DFT results

optB88-vdW predicts that a neutral N interstitial in Sr5Ge2Si in I4/mcm (32-atom cell, from the pure elements) (remark: doubtful: it includes the strain energy of another functional's geometry) has an E_form of -1.37 eV. DFT (r2SCAN) predicts that neutral silicon on the palladium site (Si_Pd) (5-fold site) in Sr2Pd3AlSi4 in P-4m2 (30-atom cell, from the pure elements) has an E_form of 0.99 eV. PET-MAD-S 1.6 (machine-learned potential) gives a neutral indium-site vacancy (V_In) (next to 4 As) in In5GaP4As2 in P-4m2 (24-atom cell, from the pure elements) an E_form of 3.74 eV. DFT (r2SCAN) predicts that a neutral magnesium-site vacancy (V_Mg) (3-fold site) in RbMg4Sb3 in R-3m (32-atom cell, from the pure elements) has an E_form of 2.65 eV.